{"formula": "interstitial Ru atom in borosilicate glass with a B:Si ratio of 4:15", "case": "mean over the most stable site of each cell", "xc": "DFT (r2SCAN)", "remark": "not checked against measurements; the glass is a bond-switching model", "(+2/+1) charge transition level above the VBM [eV]": 1.11, "(+1/0) charge transition level above the VBM [eV]": 3.40, "acceptor ionization energy (0/−1) [eV]": 4.31}